Simulation summary

Task: estimate the EAM (force field) result for Ag₂Au (101̄1) in No. 164 (9.6 Å film).
Answer: E_surf 0.9 J m-2

Q: What does GGA-PBEsol give for TiNb₂HfC₄ (010) in No. 12 (4.7 Å film)?
A: The E_surf is 3.8 J m-2.

Q: What does PET-OMAD-S (machine-learned potential) give for the (10-10) surface of PtZnSn2 in P-3m1 (7.6 Å film)?
A: The E_surf is 0.8 J m-2.

Q: What does LDA give for tetragonal LaC₂ (110) (14.0 Å film) (remark: doubtful: it includes the strain energy of another functional's geometry)?
A: The E_surf is 0.7 J m-2.

Task: estimate the GGA-PBEsol result for the (100) surface of orthorhombic LaScO3 in Pnma (11.5 Å film).
Answer: E_surf 1.1 J m-2

Q: What does GGA-PBEsol give for AlCuCoTi (110) in No. 99 (6.0 Å film)?
A: The E_surf is 1.9 J m-2.

Q: What does r²SCAN give for Mo₂W₃ (001) in No. 12 (5.0 Å film)?
A: The E_surf is 3.6 J m-2.

In the lab, Co (Fm-3m) shows a mean surface energy of 2.282 J/m² (high temperature, near melting point).
Task: estimate the EAM (force field) result for Co (001) in No. 225 (5.2 Å film).
Answer: E_surf 2.8 J m-2